* intermetallic KRbHg7 (space group P3m1, No. 156): r2SCAN (remark: doubtful: it includes the strain energy of another functional's geometry) energy of mixing from Rb2Hg7 and K2Hg7 in the P-3m1 structure 1.534 meV/atom